(101̄0) face of α-quartz SiO₂ carrying 7.6 vicinal silanol groups per nm², etch step (*O)2SiF2 + HCl(g) → (*O)SiClF2 + *OH (HCl breaking the Si-O back bond; once the site has reacted with 1 HF), 1.31 nm² cell / r2SCAN+rVV10 (remark: charges from the smooth valence density) / AIM atomic charge of the reacting Si at the TS geometry: 3.23 e / AIM atomic charge of the reacting O at the TS geometry: -1.54 e / AIM atomic charge of the reacting Cl at the TS geometry: -0.69 e / AIM atomic charge of the reacting H at the TS geometry: 0.65 e